First-principles data

gaseous SiCl3(acac), name: (acetylacetonato)trichlorosilane by PBE0-D3(BJ)//ωB97X-D3(BJ) (remark: not checked against measurements) => VIE 9.37 eV, first adiabatic ionization energy (cation fragmented but still loosely held together) 8.76 eV, electron affinity (vertical) 1.10 eV, AEA 1.65 eV, anion VDE 2.11 eV
xenon–tantalum neutral-atom pair in isolation, lowest electronic state found, head-on collision, by centre-of-mass energy by scalar-relativistic LDA (remark: not checked against measurements) => apsis of the collision at 300 eV 1.007 Å, apsis of the collision at 1000 eV 0.750 Å, apsis of the collision at 3000 eV 0.553 Å
the gas-phase dissociation AsCl3 → AsCl2 + Cl by B2GP-PLYP-D3(BJ)//ωB97X-D3(BJ) (remark: not checked against measurements) => bond dissociation energy at 0 K 3.10 eV
hydroxylated α-Al2O3(0001) with 15.3 bridging OH/nm², reaction O-MoCl4* + H2O → O-MoCl3(OH)* + HCl (co-reactant's ligand exchange; following O-H* + MoCl5 → O-MoCl4* + HCl; the grafted Mo is bonded to one O of the surface), 1.37 nm² cell by transition-state theory on HSE06-D3(BJ)//r2SCAN+rVV10 (remark: r2SCAN+rVV10 missed its lab check on barriers; the products lie above the transition state) => log10 of the rate coefficient in s⁻¹ for crossing the barrier out of the adsorbed state at 300 °C 4.7, log10 of the rate coefficient in s⁻¹ for crossing the barrier out of the adsorbed state at 400 °C 5.8
gas-phase dissociation SiCl3(OtBu)⁺ → SiCl3⁺ + OtBu by ωB97M-V//ωB97X-D3(BJ) (remark: not checked against measurements) => dissociation energy at 0 K 3.01 eV
amorphous 2:1:1 indium-gallium-zinc oxide, O atom (bonded to 3 In and 1 Ga at 2.01 to 2.27 Å), defect-free, quenched sample 4 by r2SCAN (remark: such values missed their lab check; a learned potential made the glass; the sign means little, as η is near 1) => ¹⁷O quadrupole coupling constant (C_Q) -1.96 MHz, EFG asymmetry parameter η 0.92
(2×2)-O_hcp/Ru(0001) at θ_O = 0.25, C atom (bonded to 2 H and 2 C; one of 2 alike) of intact adsorbed trimethyl(pyrrolidino)silane, coverage 0.99 per nm² by r2SCAN ΔSCF on r2SCAN+rVV10 geometries (remark: its lab check passed, but had no case like this) => C 1s core-level binding energy (CLBE, Fermi-level reference, aligned to one measured peak) 284.58 eV
AlH(NiPr2) + H channel of gas-phase AlH2(NiPr2) dissociation by r2SCAN-D4//ωB97X-D3(BJ) (remark: not checked against measurements) => bond dissociation energy at 0 K 3.44 eV
interface between bcc tantalum (110) and fcc rhodium (111), listed from the bottom up, matched at 9:11 surface cells, strained by up to 0.3%, each crystal's close-packed rows turned from the last one's by 5° by LAK + Landauer transport (remark: the same calculation in r2SCAN missed its lab check; an idealized interface) => specific resistance 0.942 fΩ m², ⟨R⟩ for electrons impinging from the bottom Ta lead 58.3 %, average electron reflection coefficient, incident from the top Rh 69.5 %, G/A (Landauer) 0.6785 ×10¹⁵ S/m²
Sn-doped m-ZrO2 (space group P21/c), 3.12 cat.% Sn, with uncompensated O vacancies at 1.56% of O sites, stress-free, one quasi-random Zr31SnO63 cell by HSE06 (remark: not checked against measurements) => calculated band-gap energy (counting any defect levels) 3.4 eV
amorphous In-Zn oxide (In:Zn = 1:5), O atom (bonded to 1 In and 3 Zn; 2.51 Å from the defect) at an O vacancy holding two H (charge +2; as one H on metal and a hydroxyl; the missing O was bonded to 1 In and 3 Zn; nearest metals Zn at 1.9 Å, Zn at 2.2 Å, In at 2.3 Å, Zn at 2.8 Å and Zn at 3.1 Å) by HSE06 on r2SCAN geometries (remark: such values missed their lab check; a learned potential made the glass; the sign means little, as η is near 1) => ¹⁷O quadrupole coupling constant (C_Q) 2.75 MHz
interstitial O in amorphous In2O3, at a site where it rests at charge 0 as a peroxide ion, with O bonded to In at 2.13 Å, In at 2.32 Å, and O bonded to In at 2.18 Å, In at 2.20 Å, In at 2.47 Å by r2SCAN (remark: a learned potential made the glass; not checked against measurements, and a related check on crystals missed; a single hole may be bound too weakly; one site in one model; the holes would rather be in the valence band) => effective electron correlation energy (U) 0.51 eV
H-covered Si(111), reaction GaCl3(g) + H* → GaCl2* + HCl(g) (exchange with a surface group; the two bonds swap partners) at a surface Si atom, 1.15 nm² cell by ωB97M-V//r2SCAN+rVV10 with a CCSD(T) cluster correction (remark: not checked against measurements) => activation barrier relative to the adsorbed state 1.55 eV, transition state energy with respect to the isolated reactants 1.01 eV, ΔE‡_rev (adsorbed products) 1.08 eV, ΔE‡_overall, largest rise from any state to a subsequent one, desorption step included 1.55 eV
decomposition of surface-bound SiHOH to surface-bound SiOH and hydrogen adatom on W(110) by RPBE//rev-vdW-DF2 (remark: not checked against measurements) => ΔE_rxn (species adsorbed separately) -0.41 eV
amorphous SiO2 bearing 4.1 OH groups per square nanometer, surface O atom (bonded to Si, and to Al of the adsorbate; 0.4 Å below the adsorbate-free surface's top heavy atom; one of 3 alike) beside the adsorbed product of the step O-H* + (O)2AlCl* → (O)3Al* + HCl (earlier: AlCl3 monomer binds at O-H and loses Cl as HCl, then the grafted group loses Cl as HCl to another O-H), coverage 0.69 per nm² by HSE06 ΔSCF on r2SCAN+rVV10 geometries (remark: its lab check passed, but had no case like this; one small patch, and a learned potential made the glass; the surface is metastable, as it has a lower form; the product may have lower forms) => O 1s binding energy (referenced to the vacuum level of the adsorbate-free surface, calibrated to one measured line) 537.45 eV, XPS chemical shift of O 1s from the substrate component -0.72 eV
clean TiSi2(001) with the C54 structure, reaction Hf(OiPr)4 → Hf(OiPr)3* + OiPr* (with further changes of bonds; Hf(OiPr)4 = tetraisopropoxohafnium), 1.57 nm² cell by r2SCAN+rVV10 (remark: other bonds change too; the slab has a lower form) => dTS(Hf–O) of the bond cleaved in the reaction 2.87 Å, lower bound on the imaginary frequency of the transition state 53 cm-1
amorphous In-Ga-Zn oxide (In:Ga:Zn = 1:3:6), Zn atom (bonded to 4 O; 3.30 Å from the defect) at an O vacancy (charge 0; the missing O was bonded to 1 Ga and 3 Zn; nearest metals Zn at 1.4 Å, Zn at 1.6 Å, Zn at 2.0 Å, Ga at 2.5 Å and Zn at 2.9 Å) by r2SCAN (remark: not checked against measurements; a learned potential made the glass; with the core hole its sign may differ) => initial-state Zn 1s core-level shift (CLS) from the mean Zn binding energy in the defect-free film 0.32 eV, initial-state Zn 1s core-level binding energy shift relative to the same atom in the defect-free structure 0.20 eV
RhH(PF3)4(g) + 1/3 CH3CH2I(g) → Rh(s) + 4 PF3(g) + 1/6 I2(g) + 2/3 CH4(g) by r2SCAN+rVV10//rev-vdW-DF2 (remark: this method missed its lab check, putting depositions too far uphill) => electronic reaction energy ΔEr 2.34 eV, free energy change of the reaction at 200 °C, 1 bar of each gas -0.42 eV, free energy change of the reaction at 300 °C, 1 bar of each gas -0.95 eV, free energy change of the reaction at 400 °C, 1 bar of each gas -1.47 eV
NH2/NH-terminated a-Si3N4 (4.3 NH2 nm⁻², 4.3 NH nm⁻²), Hf atom (bonded to 4 Br, and to 2 N of the surface) of intact adsorbed HfBr4, coverage 0.86 per nm² by HSE06 ΔSCF on r2SCAN+rVV10 geometries (remark: its lab check passed, but had no case like this; one small patch, and a learned potential made the glass; the surface is metastable, as it has a lower form; its calibration, in a metal, may not carry over; at best metastable, as a reacted form is lower; less sure, as electrons probably drifted into a level that the hole pulls down; less sure for a transition metal in a compound) => Hf 4f7/2 binding energy (referenced to the vacuum level of the adsorbate-free surface, calibrated to one measured line) 21.13 eV
post-reactive complex for Al(CH3)3 + SiH(OSiH3)3 → AlH(CH3)2 + Si(CH3)(OSiH3)3 (gas phase), singlet; second reactant: a molecular model of a hydride; surface modeled: silica by r2SCAN-D4//ωB97X-D3(BJ) (remark: not checked against measurements) => 298 K enthalpy referenced to the isolated reactants -89.8 kJ/mol
nickel–rhenium neutral-atom pair in isolation, lowest electronic state found, the interaction energy over the bare nuclei's repulsion by scalar-relativistic r2SCAN (remark: not checked against measurements; lacks spin-orbit coupling, which matters here) => Coulomb screening function at an internuclear distance of 1 Å 0.00458, Coulomb screening function at an internuclear distance of 1.1 Å 0.00300, Coulomb screening function at an internuclear distance of 1.2 Å 0.00194, Coulomb screening function at an internuclear distance of 1.3 Å 0.00124, Coulomb screening function at an internuclear distance of 1.4 Å 0.000771, Coulomb screening function at an internuclear distance of 1.5 Å 0.000442
Mo5Si3 [I4/mcm], silicon vacancy defect (Vac_Si) by PBEsol (remark: the same calculation in r2SCAN missed its lab check on diffusion in compounds) => E_f,eff (300 °C, stoichiometric composition) 1.68 eV
MgGa [I41/a], r2SCAN structure by r2SCAN + Boltzmann transport with a constant mean free path (remark: not checked against measurements) => orbital MR (B ⊥ I, Bλ = 100 T nm, three-axis average) 3.5 %, orbital MR (B ⊥ I, Bλ = 1000 T nm, three-axis average) 64 %, longitudinal orbital magnetoresistance Δρ/ρ at Bℓ = 100 T nm, averaged over three axes 2.2 %, longitudinal orbital magnetoresistance Δρ/ρ at Bℓ = 1000 T nm, averaged over three axes 30 %
C [Fd-3m], under a constant hydrostatic tension of 2 GPa, in tension along [100], other stresses relaxed, stress and strain counted from the hydrostatic state by r2SCAN (remark: not checked against measurements) => ideal tensile strength σ_ideal at the first Cauchy stress maximum 209.5 GPa, nominal tensile strain at the stress maximum 37.5 %